DFT results

We ran RPBE//r²SCAN+rVV10 on a neutral Si atom on Ga's site in clean GaAs(001)-c(4×4)β, strained by −3.0% in its plane (1.20 nm² slab cell) (remark: r2SCAN+rVV10 missed its lab check) and found that its segregation energy E(atomic layer 3) − E(atomic layer 9) is -0.67 eV, its segregation energy from the ninth to the fifth atomic layer (negative if favorable) is -0.27 eV and its ΔE(9→7) for segregation between atomic layers (negative if favourable) is -0.10 eV.
We ran HSE06 (relaxed in HSE06) on F interstitial in 3:1:1 (In:Ga:Zn) amorphous In-Ga-Zn oxide (site where it relaxes to a fluoride ion in charge state -1, F coordinated to two In atoms at 2.11 and 2.24 Å, E$_F$ at the CBM, relative to ½F$_2$) (remark: a learned potential made the glass; not checked against measurements; one site in one model) and found that its formation energy of the defect in the -1 charge state is -2.93 eV.
When an O atom (neighbours Ga at 1.85 Å (which has 5 O), Zn at 1.90 Å (4 O), In at 2.21 Å (6 O)) in a-InGaZnO (In:Ga:Zn = 2:1:1) (defect-free, melt-quenched sample 8, broadened by 1 eV, energy scale aligned to the experimental peak of ZnO) is calculated with r²SCAN with half a core hole (remark: not checked against measurements; a learned potential made the glass), the maximum cross section σ$_{max}$ of the sole O K-edge absorption peak is 1.18 Mb.
We ran r²SCAN ΔSCF on r²SCAN+rVV10 geometries on a C atom (in C5HF6O2; bonded to O and 2 C; one of 2 alike) of reacted hexafluoroacetylacetone (enol) (split into C5HF6O2 (on Hf) and H (on O)) on amorphous HfO$_2$ bearing 6.7 OH groups per square nanometer (θ = 0.84 nm⁻²) (remark: not checked against measurements; one small patch, and a learned potential made the glass; other products may be lower; less sure, as electrons probably drifted into a level that the hole pulls down) and found that its core-level C 1s binding-energy shift (relative to C bonded to O and 2 C in gaseous Hhfac, a mean over 2 such atoms) is -2.39 eV and its final-state (screening) part of the C 1s shift (relative to C bonded to O and 2 C in gaseous Hhfac, a mean over 2 such atoms) is -1.35 eV.
We ran r²SCAN+rVV10 on a single Ti adatom on monolayer WSe2 under 3% of biaxial tension and found that its nearest-neighbor Se distance at the lowest-energy site is 2.51 angstrom, its height above the topmost atom of the clean surface at the most stable adsorption site is 1.56 angstrom, its net Bader charge at the lowest-energy adsorption site is 0.95 e and its Hirshfeld spin moment (absolute value) of the adsorbed atom at its global-minimum adsorption site is 2.42 μB.
When a hydrogen–titanium defect pair (H$_\text{i}$–Ti$_\text{Al}$) in aluminium nitride (charge -1, Cs symmetry, local vibrational mode: the 2nd highest of 3) is calculated with DFT (r2SCAN), the harmonic wavenumber ν̃ is 1556 cm⁻¹ and the harmonic frequency with the defect's H replaced by D is 1119 cm⁻¹.
When a vacancy–zinc defect pair (V$_\text{N}$–Zn$_\text{Ga}$) in gallium mononitride (minimum-energy configuration at every charge state) is calculated with DD-r²SCAN (remark: not checked against measurements), the algebraically smallest eigenvalue of P$_{ij}$, the elastic dipole tensor, in the 0 charge state (positive if the crystal expands) is -2.1 eV, the intermediate principal elastic dipole component, charge 0 (sign convention: positive = expansive) is -2.1 eV and the elastic dipole tensor, max. principal value (q = 0, > 0 for expansion) is -0.7 eV.
We ran rev-vdW-DF2//r²SCAN+rVV10 on the reaction MoCl4* → MoCl3* + Cl* (further dissociation; following MoCl5 → MoCl4* + Cl*; the grafted Mo is bonded to four Ta of the surface) on bare Ta(110) (1.23 nm² cell) (remark: not checked against measurements; a lower path may exist; the starting surface has a lower form) and found that its ΔE‡ is 0.09 eV.
We ran DFT (r2SCAN) on a vacancy–titanium defect pair (V$_\text{S}$–Ti$_\text{Mo}$) in 2H-moly disulfide (space group P6$_3$/mmc, no. 194) (2H polytype, experimental lattice constants, charge state -2) (remark: the vacancy's electrons may be shared out unevenly) and found that its average Bader charge of 2 Mo atoms 4.1 Å from the defect center is 1.21 e.
When a fluorine interstitial defect (F$_\text{i}$) in trigonal niobium subnitride (space group P$\bar{3}$1m, no. 162) (additional low-energy F_i geometry, neighbours Nb ×6 and N ×8, nearest pristine-lattice Nb site at 2.18 Å) is calculated with DFT (r2SCAN) (remark: not checked against measurements), the E − E$_{ref}$ (no ZPE, ref. = most stable site in r2SCAN, with F adjacent to 4 Nb + 3 N) is 0.31 eV.
When SrZrO$_3$ in the perovskite structure with 1 Zn and 2 La substituting for Zr and Sr, respectively, per 8 f.u. (lowest-energy configuration found, zero stress, space group P1, pseudocubic axes a ≤ b ≤ c, single-domain response at 0 K and constant strain) is calculated with r²SCAN+rVV10 with PBEsol's Born charges and ε∞ (remark: this method missed its lab check; the cell is polar, so this may be a frozen ferroelectric's response), the isotropic average of the static dielectric tensor is 32.3, the static dielectric tensor component ε$_{aa}$ is 32.8, the zero-frequency dielectric constant for E ∥ b is 31.9 and the static dielectric constant along c is 32.2.
When a Ga vacancy near the interface of pseudomorphic Al0.25Ga0.75N on GaN(0001) (4.2 Å into the Al0.25Ga0.75N from interface 1, the Ga face, (0001), of GaN against Al0.25Ga0.75N, at a site bonded to 4 N, Fermi level at the VBM of GaN, against α-Ga) is calculated with HISS (remark: one site in one model; the defect moves or rebonds away from this site; not converged with the cell's size; a hybrid's energy for a metal is a doubtful reference; not checked against measurements), the formation energy, charge state +4 is 4.38 eV and the formation energy, charge state +3 is 4.90 eV.
When orthorhombic antipolar Hf$_{0.5}$Zr$_{0.5}$O$_2$ (space group No. 61, Pbca) containing strontium on 3.12% of its cation sites and charge-balancing oxygen vacancies on 1.56% of its O sites (ε$_{xx}$ = ε$_{yy}$ = +1% referred to the polar phase's (111) plane, this phase's own lowest-energy orientation, one SQS realization, Zr$_{16}$Hf$_{15}$SrO$_{63}$) is calculated with r²SCAN+rVV10, the average effective coordination number of Sr is 6.5, the mean bond length at Sr sites is 2.475 angstrom, the average effective coordination number of Hf is 6.7, the mean bond length at Hf sites is 2.135 angstrom, the average effective coordination number of Zr is 6.7 and the mean bond length at Zr sites is 2.154 angstrom.
We ran LAK on r²SCAN geometries on an O atom (bonded to 1 In and 2 Ga; 2.61 Å from the defect) at interstitial H (charge -1; as H on metal; nearest metals Ga at 1.7 Å, In at 2.1 Å, Ga at 2.5 Å, Ga at 3.1 Å and Ga at 3.4 Å) in amorphous ternary oxide containing indium and gallium in a mole ratio of 1 to 2 (remark: such values missed their lab check; a learned potential made the glass; usually not the lowest form at this charge) and found that its ¹⁷O quadrupolar coupling constant C_Q is 5.00 MHz.
We ran r²SCAN on HSE06 geometries on a vacancy–titanium defect pair (V$_\text{O}$–Ti$_\text{Mg}$) in magnesium monoxide (charge 0, spin 1, about C4v symmetry, nucleus: Ti with 5 O at 2.14 to 2.27 Å, part of the defect and with the most spin) (remark: transition-metal guests' couplings missed their lab check; much of the isotropic part may be the PAW potential's error; the orbital term is left out, and may be large; in a test radical the isotropic part was over 25% off the all-electron value) and found that its ⁴⁷Ti isotropic hyperfine coupling constant is -1.29 MHz.
We ran r²SCAN+rVV10 on GaMe3 adsorbed on α-cristobalite SiO2(101) with 4.9 OCH3 per nm² (coverage 0.61 × 10¹⁴ cm⁻², molecular state) (remark: not checked against measurements; at best metastable, as a reacted form is lower in r2SCAN+rVV10) and found that its adsorption energy (negative if bound) is -0.74 eV.